First-principles data

When the tantalum vanadium carbide TaVC2 (No. 166) is calculated with r²SCAN, the formation energy per atom is -0.58 eV atom⁻¹.